DFT results

Formula & Symmetry & System & Theory & Result \\
\hline
PdSnSe$_{2}$ & R$\bar{3}$m & (11$\bar{2}$0) face, thickness t = 7.9 Å & PBEsol & average DOS within approximately ±0.2 eV of the Fermi level 0.631 states/eV per atom \\
TiNb & - & thin film exposing the (110) face, approx. thickness 14 Å, Zn instead of the outermost Nb & PBEsol & average DOS within approximately ±0.2 eV of the Fermi level 1.548 states/eV per atom \\
Y$_{3}$AuZn$_{2}$ & P$\bar{3}$m1 & (11$\bar{2}$0) face, thickness t = 12.5 Å & HSE06 & average DOS within approximately ±0.2 eV of the Fermi level 0.615 states/eV per atom \\
HfNb$_{6}$Mo$_{2}$ & - & thin film exposing the (001) face, with a thickness of about 9 Å, orientation given in the ordered crystal's own axes & LDA & average DOS within approximately ±0.2 eV of the Fermi level 1.030 states/eV per atom \\
MnAu2Ag6 & C2/m & (001) surface, 12.1 Å film & HSE06 & average DOS within approximately ±0.2 eV of the Fermi level 0.238 states/eV per atom; spin polarization ratio near the Fermi energy -4.64 %; highest spin magnetic moment among all atomic sites 4.588 μB \\
Pt$_{7}$Ni$_{2}$ & P$\bar{3}$1m & (11$\bar{2}$0) face, thickness t = 4.7 Å & r2SCAN & average DOS within approximately ±0.2 eV of the Fermi level 1.039 states/eV per atom; spin polarization ratio near the Fermi energy -11.72 %; highest spin magnetic moment among all atomic sites 1.070 μB \\
AuAsTe & C2/m & (001) face, thickness t = 13.1 Å & r2SCAN & average DOS within approximately ±0.2 eV of the Fermi level 0.121 states/eV per atom \\
Pd2Ni & - & (001) film, about 12 Å thick ({110} on the underlying cubic axes), with Pt for the outermost Pd & LDA & average DOS within approximately ±0.2 eV of the Fermi level 1.820 states/eV per atom; spin polarization ratio near the Fermi energy -59.31 %; highest spin magnetic moment among all atomic sites 0.862 μB \\